According to HSE06 hybrid DFT, Ir₅Ta (#65) (under biaxial strain of +0.75% in the (001) plane) has a mean atomic volume of 14.6 Å³ per atom.
At the DFT (PBEsol) level, BaB₂GeO₆ (#148) (remark: without LO-TO splitting) shows a highest Γ-point phonon frequency of 1220 cm⁻¹.